| Crystal | System | Theory | Remark | Surface binding energy of the solute relative to a substitutional site in bulk Cu, negative for binding, for the site inherited from the cleaved boundary [eV] |
|---|---|---|---|---|
| sulfur at the Σ9 (221)[11̄0] symmetric tilt grain boundary in fcc copper | solute coverage of one atom per 0.77 nm² | r²SCAN | not checked against measurements | -2.21 |